[ωB97X-D3(BJ)] gaseous CF2ICF2I⁻, doublet, in loosely held pieces, anion of: tetrafluoro-1,2-diiodoethane: minimum interatomic separation between C and I = 3.715 Å, minimum interatomic separation between C and F = 1.318 Å, carbon–carbon distance = 1.318 Å
[ωB97X-D3(BJ)] gaseous CI4⁺, doublet, rearranged, cation of: tetraiodomethane: minimum interatomic separation between C and I = 2.091 Å